Computed values

wurtzite aluminum nitride, complex formed by Y substituting for Al and B substituting for Al, charge +1, spin 1/2, about Cs symmetry, nucleus: N with 4 Al at 1.86 to 1.89 Å, 2.92 Å from the atom with the most spin, mean of 2 alike
functional: HSE06
spin-up minus spin-down p occupation in the atom's PAW sphere: 0.033 electrons

first transition state in the aqueous cleavage of the Si-N bond of Si(OH)2F-NHSiH3 (a cluster model of silicon nitride) by F⁻ with NH4⁺, 3 further explicit waters, etchant at 1 mol/L, its parts already together, associative path; at this point: Si-F forms
functional: ωB97M-V/SMD//B3LYP-D4
Si(central)–N(leaving) Wiberg index: 0.78
IAO net charge q(Si) of the central atom: 1.93 e
net atomic charge of the leaving N from IAO population analysis: -1.20 e
WBI of the forming Si–F bond: 0.13

4H-silicon carbide (P6₃mc, hexagonal), complex formed by Mg substituting for Si and a C-on-Si antisite defect, 4H polytype, charge +1, spin 3/2, on the hexagonal site of Si and the quasi-cubic site of Si, about Cs symmetry, nucleus: C with 3 Si at 1.86 Å and 1 Mg at 2.24 Å, 5.23 Å from the atom with the most spin
functional: HSE06
A(¹³C) principal value (smallest in magnitude): 4.26 MHz
principal ¹³C hyperfine coupling constant of intermediate magnitude: 5.02 MHz
largest-magnitude principal component of the carbon-13 HFC tensor: 43.1 MHz
core spin-polarisation contribution to the ¹³C Fermi contact term: -15.0 MHz

perovskite cell of 8 CaTiO₃ units with co-substitution of 1 Ca by Sr and 1 Ti by Hf, space group P1, single quasi-random configuration, relaxed stress-free cell
functional: r2SCAN+rVV10
remark: not checked against measurements
computed bandgap energy: 2.82 eV

amorphous In-Ga-Zn oxide (In:Ga:Zn = 5:1:6), O atom (bonded to 2 In and 2 Zn; 3.46 Å from the defect) at an O vacancy with one H 3.3 Å away (charge -1; as H on metal; the missing O was bonded to 2 In and 2 Zn; the metals nearest to the vacant site are In at 1.6 Å, Zn at 1.8 Å, Zn at 2.0 Å, Zn at 2.3 Å and Zn at 3.6 Å)
functional: r2SCAN
remark: such values missed their lab check; a learned potential made the glass; it may ionize in a larger cell; metals trap two of the electrons, and in HSE06 such forms are almost never as stable as charge +1
nuclear quadrupole coupling constant C_Q of ¹⁷O: 3.66 MHz
ηQ: 0.58

homogeneous gas-phase protolytic reaction between Pt(CH₃)₂(CO)₂ and CH₃CH₂OH producing Pt(CH₃CH₂O)(CH₃)(CO)₂ and CH₄
functional: r2SCAN-D4//ωB97X-D3(BJ)
remark: the same calculation in ωB97M-V missed its lab check on transition metals' reaction enthalpies
enthalpy change of the reaction at 298 K: -28.7 kJ mol⁻¹

hydroxylated m-HfO₂(1̄11) slab with 2.3 singly coordinated and 2.3 bridge-bonded OH groups per nm² of surface, surface Hf atom (bonded to 6 O, and to O of the adsorbate; 1.5 Å below the adsorbate-free surface's top heavy atom; one of 2 alike) beside intact adsorbed Ti(OiPr)4, areal coverage of 0.57 per square nanometer
functional: PBEsol ΔSCF on r2SCAN+rVV10 geometries
remark: its lab check passed, but had no case like this; less sure for a transition metal in a compound
XPS chemical shift of Hf 4f7/2 from the substrate component: -0.04 eV

reaction Rh(MeCp)(chd)* → Rh(cyclo[CH2CHCHCHCHCH])(MeCp)* + H* on Rh(211) precovered with 7.9 NH per nm², 1.78 nm² cell, chd: 1,3-cyclohexadiene
functional: RPBE//rev-vdW-DF2
remark: the barrier may be too low, as DFT didn't follow the whole path; it binds differently on the clean surface; the clean surface's value is doubtful
transition-state energy relative to that on the clean surface, both referenced to the gas phase: 4.82 eV